formula, case, functional, remark, result
beta-silicon nitride, "Pt in an interstitial position (Pt_i), charge -1, spin 1/2, about C3h symmetry, nucleus: Si with 4 N at 1.73 to 1.74 Å, 6.06 Å from the atom with the most spin, mean of 6 alike", r2SCAN on HSE06 geometries, this charge is never the stable one; the isotropic part lacks core polarization, isotropic hyperfine constant a(²⁹Si) -1.52 MHz; axial spin-dipolar term b of the ²⁹Si A-tensor (A∥ = a_iso + 2b) -0.05 MHz
α-cristobalite SiO2(101) with OSiMe3 and OH coverages of 2.4 and 2.4 nm⁻², "C atom (in C5H2F6O2; bonded to H and 2 C) of reacted hexafluoroacetylacetone (enol) (turned into C6H5F6O2 (with CH3 from the slab, on Si)), adsorbate coverage of 0.61 per nm²", HSE06 ΔSCF on r2SCAN+rVV10 geometries, not checked against measurements; one of several forms of this termination; other products may be lower, C 1s BE shift from C bonded to H and 2 C in Hhfac vapor -2.19 eV
a-Al2O3-coated MoS2 monolayer, O atom (bonded to 3 Al at 1.79 to 1.83 Å; 3.0 Å from the defect's centre; 2.3 Å into the amorphous Al2O3 from the interface) at an O dangling bond (backed by one Al) (charge +1; 0.2 Å into the amorphous Al2O3 from the interface) in a stack, HSE06 on HSE06+D3(BJ) geometries, one small model of the interface; atoms move off their sites, IAO-derived net atomic charge q(O) in the ground state -0.91 e
hydroxylated m-ZrO2(-111) with 4.5 bridging OH groups per nm², "reaction O-H* + Zr(NMe2)4 → O-Zr(NMe2)3* + HNMe2 (first ligand exchange), 1.33 nm² simulation cell", RPBE//r2SCAN+rVV10, not checked against measurements, "E_ads before reaction (negative = bound) 0.74 eV; energy of reaction between isolated reactants and isolated products -0.17 eV; reaction energy at the most stable site found, from separated reactants to separated products -0.88 eV; reaction energy from separated reactants to adsorbed products, before desorption 0.40 eV; energy required to desorb the gaseous product -0.57 eV"
gas-phase reaction Sc(tBu)3 → ScH(tBu)2 + Me2C=CH2, -, CCSD(T)//PBE0-D3(BJ), not checked against measurements; the saddle lies below the separated products, enthalpy of activation at 298 K (one step) 68.7 kJ mol⁻¹
"Me-amd loss from adsorbed Al(Me-amd)Cl2, giving AlCl2* + Me-amd*, on Al/Sc-terminated Al3Sc(111)", "Me-amd: N,N'-dimethylacetamidinate", harmonic transition-state theory on optB88-vdW//rev-vdW-DF2, the same calculation in rev-vdW-DF2 missed its lab check on barriers, log10 of the reverse reaction rate per site in s⁻¹ at unit coverages and 300 °C 9.2; log10 of the reactive sticking probability at 300 °C 0.0
SiHOCH(CH2N(CH3)2)(CH3)* → dmap* + SiH* on Ni-terminated δ-Ni2Si(100) (b < a < c), dmap: 1-dimethylamino-2-propoxide, optB88-vdW//rev-vdW-DF2, not checked against measurements, "reaction energy E_rxn, non-interacting separate adsorbates 0.27 eV"
a-HfO2-coated MoS2 monolayer, O atom (bonded to 2 Hf at 1.94 to 1.99 Å with an angle of 110°; 0.0 Å from the defect's centre; 1.2 Å into the amorphous HfO2 from the interface) at an O dangling bond (backed by two Hf) (charge -1; 1.2 Å into the amorphous HfO2 from the interface) in a stack, PBEsol ΔSCF on HSE06+D3(BJ) geometries, atoms' shifts narrowly missed their lab check; one small model of the interface, O 1s core-level shift with respect to the mean binding energy in the interior of a-HfO2 without the defect -0.89 eV; ΔE_init(O 1s) relative to the mean binding energy inside defect-free a-HfO2 -0.70 eV; screening contribution to the O 1s binding-energy shift with respect to the average inside the a-HfO2 without the defect -0.19 eV
non-crystalline In–Ga–Zn oxide with [In]:[Ga]:[Zn] = 1:2:1, "Ga atom (neighbours O at 1.83, 1.85 and 1.89 Å; H at 1.61 Å; nearest metal Ga at 2.98 Å; 1.61 Å from the defect) at an O vacancy holding one H (charge +1; as H on metal; the missing O was bonded to 1 In, 2 Ga and 1 Zn; nearest metals Ga at 1.8 Å, In at 2.0 Å, Ga at 2.5 Å, Zn at 2.6 Å and Ga at 3.7 Å)", HSE06 ΔSCF on r2SCAN geometries, "not checked against measurements; a learned potential made the glass; without the cell's charged background, about 0.2 eV higher per unit of positive charge", Ga 2p binding energy relative to the average for gallium in the defect-free film -0.10 eV
iodine transfer from adsorbed SiIN(C(CH3)(NCH3))(CH3) to the Co/Si-terminated CoSi(100) surface leaving adsorbed SiN(C(CH3)(NCH3))(CH3), -, rev-vdW-DF2, "not checked against measurements; an adsorbate has partly split; close to its periodic image, so may depend on the cell's size", "reaction energy E_rxn, non-interacting separate adsorbates 0.14 eV"
CNH2 adsorbed on the Si-terminated NbSi2(10-12) surface, -, optB88-vdW//rev-vdW-DF2, the same calculation in rev-vdW-DF2 missed its lab check; the surface itself rearranges, "ΔEf (vs. CH4(g), NH3(g), H2(g)) 1.18 eV"
"a-InGaZnO4 (low density, 4.75 g/cc)", "Zn atom (bonded to 4 O at 1.91 to 2.01 Å), pristine, quenched model 7", r2SCAN with semicore states, such values missed their lab check; a learned potential made the glass, ⁶⁷Zn quadrupolar coupling constant C_Q 16.9 MHz